First-principles data

| Crystal | Space group | System | Method | Remark | Result |
|---|---|---|---|---|---|
| PtNiGe2 | Pmc21 | (110) surface, 12.4 Å film | GGA-PBEsol | - | mean density of states in a window of roughly ±0.2 eV centred on E_F 0.336 states/eV per atom |
| TiHfCN | R3m | - | GGA-PBEsol | - | mean density of states in a window of roughly ±0.2 eV centred on E_F 0.296 states/eV per atom; average Fermi velocity 6.712 10⁵ m/s |
| HfSi | P6₃/mmc | - | WC | doubtful | mean density of states in a window of roughly ±0.2 eV centred on E_F 0.292 states/eV per atom; average Fermi velocity 4.891 10⁵ m/s |
| CSnTeZn | R3m | (112̄0) facet, 5.7 Å film | WC | - | mean density of states in a window of roughly ±0.2 eV centred on E_F 0.377 states/eV per atom |
| h-Al₂Ti | - | (010) facet, 12.1 Å film | GGA-PBEsol | - | mean density of states in a window of roughly ±0.2 eV centred on E_F 0.474 states/eV per atom |
| C54 TiSi2 | Fddd | - | WC | - | mean density of states in a window of roughly ±0.2 eV centred on E_F 0.373 states/eV per atom |
| IrRu | P4/mmm | (110) facet, 5.7 Å film | GGA-PBE | - | mean density of states in a window of roughly ±0.2 eV centred on E_F 1.498 states/eV per atom |
| Ni2AuAlSb2 | R3m | (11-20) surface, 8.3 Å film | DFT-LDA | doubtful | mean density of states in a window of roughly ±0.2 eV centred on E_F 0.572 states/eV per atom |
| Hf₃Si₂ | P4/mbm | (100) facet, 10.5 Å film | r2SCAN meta-GGA | - | mean density of states in a window of roughly ±0.2 eV centred on E_F 0.750 states/eV per atom |
| CoFeNi | C2/m | (100) facet, 5.9 Å film | DFT-LDA | doubtful | mean density of states in a window of roughly ±0.2 eV centred on E_F 1.516 states/eV per atom; near-E_F spin polarization 3.24 % |
| ordered Hf₀.₅Zr₀.₅SeTe | P2/m | 2D sheet, 1 layer | DFT-LDA | - | mean density of states in a window of roughly ±0.2 eV centred on E_F 0.148 states/eV per atom |
| VSi2 | Fddd | (001) surface, 6.2 Å film | GGA-PBEsol | - | mean density of states in a window of roughly ±0.2 eV centred on E_F 1.052 states/eV per atom |
| NbO | Pm3̄m | (110) facet, 13.8 Å film | GGA-PBEsol | - | mean density of states in a window of roughly ±0.2 eV centred on E_F 0.567 states/eV per atom |
| NV | - | (112̄0)-oriented slab, about 8 Å thick | RPBE | doubtful | mean density of states in a window of roughly ±0.2 eV centred on E_F 0.606 states/eV per atom |
| Al₃CoNi₂ | P3̄m1 | (101̄0) facet, 17.5 Å film | GGA-PBE | - | mean density of states in a window of roughly ±0.2 eV centred on E_F 0.640 states/eV per atom |
| rocksalt CNb | - | (001) facet, 11.1 Å film | RPBE | - | mean density of states in a window of roughly ±0.2 eV centred on E_F 0.356 states/eV per atom |
| BrCoS | Pmmn | 2D sheet, 1 layer | rev-vdW-DF2 | - | mean density of states in a window of roughly ±0.2 eV centred on E_F 0.322 states/eV per atom |
| 1T-S₂V | P3̄m1 | - | r2SCAN+D3(BJ) | - | mean density of states in a window of roughly ±0.2 eV centred on E_F 0.729 states/eV per atom; average Fermi velocity 3.104 10⁵ m/s |
| Ge₂RbRu₂ | Fddd | - | optB88-vdW | doubtful | mean density of states in a window of roughly ±0.2 eV centred on E_F 0.499 states/eV per atom |
| RuRh | C2/m | (001) surface, 13.8 Å film | GGA-PBE | - | mean density of states in a window of roughly ±0.2 eV centred on E_F 1.331 states/eV per atom |
| SiTi | - | (010)-oriented slab, about 7 Å thick | GGA-PBE | - | mean density of states in a window of roughly ±0.2 eV centred on E_F 0.687 states/eV per atom |
| LaAlGe | I41md | (110) surface, 6.2 Å film | DFT-LDA | - | mean density of states in a window of roughly ±0.2 eV centred on E_F 0.427 states/eV per atom |
| VMnC | I-4m2 | (100) surface, 3.9 Å film | GGA-PBEsol | doubtful | mean density of states in a window of roughly ±0.2 eV centred on E_F 1.139 states/eV per atom |
| BaSi | Cmcm | (100) facet, 7.4 Å film | r2SCAN+SOC | - | mean density of states in a window of roughly ±0.2 eV centred on E_F 0.752 states/eV per atom |
| CNZr₂ | P4/nmm | - | DFT-LDA | - | mean density of states in a window of roughly ±0.2 eV centred on E_F 0.221 states/eV per atom |
| CuSnO2 | P4mm | sheet, 3 layers | r2SCAN meta-GGA | - | mean density of states in a window of roughly ±0.2 eV centred on E_F 0.233 states/eV per atom |
| Ag | - | (0001)-oriented slab, about 14 Å thick, with Fe for the outermost Ag | DFT-LDA | - | mean density of states in a window of roughly ±0.2 eV centred on E_F 1.139 states/eV per atom; near-E_F spin polarization -70.47 % |
| Ni2GeSi | P21/m | - | GGA-PBEsol | - | mean density of states in a window of roughly ±0.2 eV centred on E_F 0.291 states/eV per atom |
| MoN₂Nb | P6̄m2 | (112̄0) facet, 7.2 Å film | GGA-PBE | - | mean density of states in a window of roughly ±0.2 eV centred on E_F 0.493 states/eV per atom |
| ordered Zr₀.₅Ti₀.₅Ge₀.₅Si₁.₅ | C2 | (100) facet, 4.3 Å film | GGA-PBE | - | mean density of states in a window of roughly ±0.2 eV centred on E_F 0.488 states/eV per atom |
| ordered Ta₀.₅Nb₀.₅SSe | Cm | 2D sheet, 1 layer | PBE+D3(BJ) | - | mean density of states in a window of roughly ±0.2 eV centred on E_F 0.714 states/eV per atom |
| L10 NiPd | - | (110) facet, 7.5 Å film | r2SCAN meta-GGA | - | mean density of states in a window of roughly ±0.2 eV centred on E_F 1.186 states/eV per atom; near-E_F spin polarization -78.50 %; largest on-site spin moment 1.077 μB |